Computed values

We ran LAK on r²SCAN geometries on an O atom (bonded to 1 In, 1 Ga and 1 Zn; 3.64 Å from the defect) at an O vacancy holding one H (charge -1; as H on metal; the missing O was bonded to 1 In, 2 Ga and 1 Zn; nearest metals Ga at 1.8 Å, Ga at 2.2 Å, In at 2.5 Å, Ga at 3.0 Å and Zn at 3.2 Å) in In-Ga-Zn oxide (amorphous, 3:2:1 metal atomic ratio) (remark: such values missed their lab check; a learned potential made the glass; it may ionize in a larger cell; metals trap two of the electrons, and in HSE06 such forms are almost never as stable as charge +1; includes a lasting rearrangement of the glass) and found that its quadrupole coupling C_Q of ¹⁷O is 3.99 MHz.
When an O atom (bonded to 4 Zn; 3.30 Å from the defect) at an O vacancy (charge 0; the missing O was bonded to 1 Ga and 2 Zn; nearest metals Zn at 1.6 Å, Zn at 1.6 Å, Ga at 2.4 Å, Zn at 2.7 Å and Zn at 2.8 Å) in a-Ga-Zn-O (cation ratio Ga:Zn = 1:5) is calculated with HSE06 on r²SCAN geometries (remark: such values missed their lab check; a learned potential made the glass), the quadrupole coupling C_Q of ¹⁷O is 2.50 MHz.
When an O atom (bonded to 1 Ga and 2 Zn; 2.95 Å from the defect) at interstitial H (charge -1; as H on metal; nearest metals Zn at 1.6 Å, Zn at 1.6 Å, Ga at 2.7 Å, Ga at 3.0 Å and Ga at 3.4 Å) in a-Ga-Zn-O (cation ratio Ga:Zn = 1:1) is calculated with LAK on r²SCAN geometries (remark: such values missed their lab check; a learned potential made the glass; usually not the lowest form at this charge; includes a lasting rearrangement of the glass), the quadrupole coupling C_Q of ¹⁷O is 5.00 MHz.
We ran r²SCAN on an O atom (bonded to 1 In and 2 Ga; 3.99 Å from the defect) (the lower in coupling of 2 such) at an O vacancy holding two H (charge 0; as two H on metals; the missing O was bonded to 3 Ga; nearest metals Ga at 1.9 Å, Ga at 2.3 Å, Ga at 2.4 Å, Ga at 2.9 Å and Ga at 3.0 Å) in a-In-Ga-O (cation ratio In:Ga = 1:2) (remark: such values missed their lab check; a learned potential made the glass) and found that its quadrupole coupling C_Q of ¹⁷O is 5.08 MHz and its field-gradient asymmetry η is 0.72.
When an O atom (bonded to 3 Ga; 2.53 Å from the defect) at an O vacancy (charge +2; the missing O was bonded to 2 In, 1 Ga and 1 Zn; nearest metals In at 2.1 Å, Ga at 2.2 Å, In at 2.3 Å, Zn at 2.6 Å and In at 3.2 Å) in In-Ga-Zn oxide (amorphous, 2:3:1 metal atomic ratio) is calculated with LAK on r²SCAN geometries (remark: such values missed their lab check; a learned potential made the glass), the quadrupole coupling C_Q of ¹⁷O is 4.29 MHz.
We ran LAK on r²SCAN geometries on an O atom (bonded to 4 In; 3.81 Å from the defect) at interstitial H (charge +1; as a hydroxyl; nearest metals Zn at 2.4 Å, Zn at 2.6 Å, In at 2.7 Å, In at 2.9 Å and In at 2.9 Å) in a-In-Zn-O (cation ratio In:Zn = 2:1) (remark: such values missed their lab check; a learned potential made the glass) and found that its quadrupole coupling C_Q of ¹⁷O is 2.55 MHz.
We ran LAK on r²SCAN geometries on an O atom (bonded to 2 Ga and 1 Zn at 1.84 to 1.97 Å) in a-Ga-Zn-O (cation ratio Ga:Zn = 5:1) (quenched structure 3, no defects) (remark: such values missed their lab check; a learned potential made the glass) and found that its quadrupole coupling C_Q of ¹⁷O is 5.28 MHz.
We ran r²SCAN with semicore states on an O atom (bonded to 4 Zn at 1.96 to 2.02 Å) in In-Ga-Zn oxide (amorphous, 2:1:3 metal atomic ratio) (quenched structure 4, no defects) (remark: such values missed their lab check; a learned potential made the glass) and found that its quadrupole coupling C_Q of ¹⁷O is -2.57 MHz.
When an O atom (bonded to 2 In and 2 Zn; 2.60 Å from the defect) at an O vacancy (charge +2; the missing O was bonded to 3 In and 1 Zn; nearest metals Zn at 1.8 Å, In at 2.5 Å, In at 2.7 Å, In at 2.7 Å and Zn at 3.0 Å) in amorphous In-Zn oxide (In:Zn = 1:1) is calculated with r²SCAN (remark: such values missed their lab check; a learned potential made the glass; includes a lasting rearrangement of the glass), the quadrupole coupling C_Q of ¹⁷O is -1.67 MHz and the field-gradient asymmetry η is 0.49.
When an O atom (bonded to 2 Ga and 1 Zn; 2.71 Å from the defect) at interstitial H (charge -1; as H on metal; nearest metals Zn at 1.6 Å, Ga at 1.9 Å, Ga at 2.9 Å, Ga at 2.9 Å and Ga at 3.0 Å) in a-Ga-Zn-O (cation ratio Ga:Zn = 2:1) is calculated with r²SCAN (remark: such values missed their lab check; a learned potential made the glass; usually not the lowest form at this charge), the quadrupole coupling C_Q of ¹⁷O is 5.94 MHz and the field-gradient asymmetry η is 0.59.
When an O atom (bonded to 3 In and 1 Zn at 2.10 to 2.18 Å) in a-In-Zn-O (cation ratio In:Zn = 5:1) (quenched structure 7, no defects) is calculated with LAK on r²SCAN geometries (remark: such values missed their lab check; a learned potential made the glass), the quadrupole coupling C_Q of ¹⁷O is -2.09 MHz.
When an O atom (bonded to 1 In and 2 Zn; to 2 In and 2 Zn without the defect; 3.21 Å from the defect) at interstitial H (charge -1; as H on metal; nearest metals Zn at 1.6 Å, Zn at 1.9 Å, In at 2.2 Å, Zn at 3.0 Å and In at 3.4 Å) in a-In-Zn-O (cation ratio In:Zn = 1:2) is calculated with r²SCAN (remark: such values missed their lab check; a learned potential made the glass; usually not the lowest form at this charge), the quadrupole coupling C_Q of ¹⁷O is 4.36 MHz and the field-gradient asymmetry η is 0.38.
When an O atom (bonded to 1 In and 2 Ga; 3.33 Å from the defect) at an O vacancy (charge 0; the missing O was bonded to 1 In and 2 Ga; nearest metals Ga at 1.4 Å, In at 1.7 Å, Ga at 2.6 Å, Ga at 3.5 Å and Ga at 3.5 Å) in a-In-Ga-O (cation ratio In:Ga = 1:5) is calculated with HSE06 on r²SCAN geometries (remark: such values missed their lab check; a learned potential made the glass; includes a lasting rearrangement of the glass), the quadrupole coupling C_Q of ¹⁷O is 6.21 MHz.
When an O atom (bonded to 2 In and 1 Ga at 1.85 to 2.14 Å) (the higher in coupling of 2 such) in amorphous In-Ga oxide (In:Ga = 2:1) (defect-free, quenched sample 4) is calculated with LAK on r²SCAN geometries (remark: such values missed their lab check; a learned potential made the glass), the quadrupole coupling C_Q of ¹⁷O is 4.45 MHz.
When an O atom (bonded to 3 Ga; 2.69 Å from the defect) at an O vacancy with one H 3.4 Å away (charge -1; as H on metal; the missing O was bonded to 2 Ga and 2 Zn; the metals nearest to the vacant site are Zn at 1.3 Å, Zn at 1.6 Å, Ga at 2.3 Å, In at 2.8 Å and Ga at 3.2 Å) in amorphous InGaZnO4 (cooled at 3 K/ps) is calculated with HSE06 on r²SCAN geometries (remark: such values missed their lab check; a learned potential made the glass; it may ionize in a larger cell; metals trap two of the electrons, and in HSE06 such forms are almost never as stable as charge +1), the quadrupole coupling C_Q of ¹⁷O is 6.11 MHz.
We ran r²SCAN on an O atom (bonded to 4 In; 3.87 Å from the defect) at interstitial H (charge -1; as a hydroxyl; nearest metals In at 2.5 Å, In at 2.6 Å, In at 2.7 Å, In at 2.8 Å and In at 2.9 Å) in amorphous In2O3 (remark: such values missed their lab check; a learned potential made the glass; it may ionize in a larger cell; metals trap two of the electrons, and in HSE06 such forms are almost never as stable as charge +1; includes a lasting rearrangement of the glass) and found that its quadrupole coupling C_Q of ¹⁷O is 1.97 MHz and its field-gradient asymmetry η is 0.38.
We ran r²SCAN on an O atom (neighbours Ga at 1.96 Å (which has 4 O), Ga at 2.00 Å (4 O), In at 2.15 Å (5 O), In at 2.23 Å (6 O); 2.98 Å from the defect) at an O vacancy (charge +2; the missing O was bonded to 1 In and 2 Ga; nearest metals In at 2.2 Å, Ga at 2.4 Å, Ga at 2.8 Å, In at 2.9 Å and In at 3.4 Å) in a-In-Ga-O (cation ratio In:Ga = 1:1) (remark: such values missed their lab check; a learned potential made the glass; includes a lasting rearrangement of the glass) and found that its quadrupole coupling C_Q of ¹⁷O is 1.71 MHz and its field-gradient asymmetry η is 0.48.
When an O atom (bonded to 1 In and 2 Ga at 1.87 to 2.10 Å) in In-Ga-Zn oxide (amorphous, 1:4:1 metal atomic ratio) (quenched structure 8, no defects) is calculated with LAK on r²SCAN geometries (remark: such values missed their lab check; a learned potential made the glass), the quadrupole coupling C_Q of ¹⁷O is 2.98 MHz.
When an O atom (bonded to 3 In and 2 Zn at 2.05 to 2.61 Å) in In-Ga-Zn oxide (amorphous, 4:1:1 metal atomic ratio) (quenched structure 5, no defects) is calculated with LAK on r²SCAN geometries (remark: such values missed their lab check; a learned potential made the glass), the quadrupole coupling C_Q of ¹⁷O is -1.79 MHz.
When an O atom (bonded to 3 In and 1 Zn; 3.65 Å from the defect) at an O vacancy (charge +2; the missing O was bonded to 2 In and 1 Zn; nearest metals Zn at 1.9 Å, In at 2.2 Å, In at 2.3 Å, In at 3.2 Å and In at 3.5 Å) in In-Ga-Zn oxide (amorphous, 10:1:1 metal atomic ratio) is calculated with r²SCAN (remark: such values missed their lab check; a learned potential made the glass; the sign means little, as η is near 1), the quadrupole coupling C_Q of ¹⁷O is 1.85 MHz and the field-gradient asymmetry η is 0.97.
When an O atom (bonded to 4 Zn; 2.80 Å from the defect) at an O vacancy holding one H (charge -1; as H on metal; the missing O was bonded to 3 In and 1 Zn; nearest metals In at 1.6 Å, In at 2.0 Å, Zn at 2.3 Å, In at 2.7 Å and In at 3.6 Å) in a-In-Zn-O (cation ratio In:Zn = 1:3) is calculated with LAK on r²SCAN geometries (remark: such values missed their lab check; a learned potential made the glass; it may ionize in a larger cell; metals trap two of the electrons, and in HSE06 such forms are almost never as stable as charge +1), the quadrupole coupling C_Q of ¹⁷O is 2.58 MHz.
We ran LAK on r²SCAN geometries on an O atom (bonded to 4 In; 3.46 Å from the defect) at an O vacancy (charge +2; the missing O was bonded to 2 In and 2 Ga; nearest metals Ga at 2.0 Å, Ga at 2.1 Å, In at 2.6 Å, In at 2.7 Å and In at 3.6 Å) in amorphous In-Ga oxide (In:Ga = 3:1) (remark: such values missed their lab check; a learned potential made the glass) and found that its quadrupole coupling C_Q of ¹⁷O is -1.54 MHz.
We ran LAK on r²SCAN geometries on an O atom (bonded to 2 In and 2 Zn; 2.36 Å from the defect) at interstitial H (charge -1; as a hydroxyl; nearest metals Zn at 2.3 Å, Zn at 2.4 Å, Ga at 2.6 Å, In at 2.6 Å and In at 3.0 Å) in amorphous In-Ga-Zn oxide (In:Ga:Zn = 1:3:2) (remark: such values missed their lab check; a learned potential made the glass; metals trap two of the electrons, and in HSE06 such forms are almost never as stable as charge +1) and found that its quadrupole coupling C_Q of ¹⁷O is -1.65 MHz.
When an O atom (bonded to 3 Zn; 3.96 Å from the defect) at interstitial H (charge -1; as a hydroxyl; nearest metals Ga at 2.4 Å, Zn at 2.5 Å, Zn at 2.5 Å, Zn at 2.7 Å and Zn at 2.7 Å) in a-Ga-Zn-O (cation ratio Ga:Zn = 1:2) is calculated with HSE06 on r²SCAN geometries (remark: such values missed their lab check; a learned potential made the glass; metals trap two of the electrons, and in HSE06 such forms are almost never as stable as charge +1; includes a lasting rearrangement of the glass), the quadrupole coupling C_Q of ¹⁷O is 4.81 MHz.
When an O atom (bonded to 3 In and 1 Zn; 3.68 Å from the defect) at an O vacancy holding one H (charge +1; as H on metal; the missing O was bonded to 4 In; nearest metals In at 2.0 Å, In at 2.0 Å, In at 2.3 Å, In at 3.6 Å and In at 3.6 Å) in In-Ga-Zn oxide (amorphous, 5:1:3 metal atomic ratio) is calculated with LAK on r²SCAN geometries (remark: such values missed their lab check; a learned potential made the glass), the quadrupole coupling C_Q of ¹⁷O is 1.26 MHz.